Computed values

[vdW-DF] ZrTiN2 [No. 123]: calculated VBM–CBM gap = 0.00 eV
[AM05] HfO2 [Pca21], (100) surface, 7.8 Å film: calculated VBM–CBM gap = 4.08 eV [experiment: bulk HfO2 (phase not stated): band gap = 5.65 eV (indirect)]
[DFT-PBE] SnGe2Te3 [No. 8], (010) slab, d_slab = 6.5 Å: calculated VBM–CBM gap = 0.46 eV
[DFT-PBEsol] delta′-NbN [P63/mmc], (10-10) surface, 7.8 Å film: calculated VBM–CBM gap = 0.00 eV [experiment: bulk NbN (δ, cubic, Fm-3m): band gap = 0 eV (a metal, no gap)]
[HSE06@PBE] SnPtS2Se2 [No. 12]: calculated VBM–CBM gap = 0.80 eV
[DFT-PBE] NbMoAs4 [No. 12], (100) slab, d_slab = 8.4 Å: calculated VBM–CBM gap = 0.00 eV
[DFT-PBEsol] GeCSi10 [Cm]: calculated VBM–CBM gap = 0.24 eV
[DFT-PBEsol] TaNbAsP [No. 44], (010) slab, d_slab = 3.4 Å: calculated VBM–CBM gap = 0.00 eV
[RPBE] w-AlN: calculated VBM–CBM gap = 4.40 eV [experiment: band gap = 6.2 eV (wurtzite, 300 K, direct)]
[rVV10] WGe2 [No. 139], (001) slab, d_slab = 12.4 Å: calculated VBM–CBM gap = 0.00 eV
[DFT-r2SCAN] Cu3AgI4 [No. 215]: calculated VBM–CBM gap = 1.65 eV
[HSE06@PBE] Bi2S3 [No. 166]: calculated VBM–CBM gap = 1.05 eV [experiment: Bi2S3 (Pnma): band gap = 1.33 eV]
[DFT-PBE] CrIrCoPb [F-43m], (110) surface, 6.7 Å film (remark: doubtful): calculated VBM–CBM gap = 0.00 eV
[DFT-PBE] rock-salt SnTe [No. 225]: calculated VBM–CBM gap = 0.00 eV [experiment: band gap = 0.3 eV (NaCl type)]
[DFT-PBEsol] HfSn2 [P6222], (0001) surface, 7.7 Å film: calculated VBM–CBM gap = 0.00 eV
[DFT (LDA)] RbSnBr3 [R-3m]: calculated VBM–CBM gap = 0.52 eV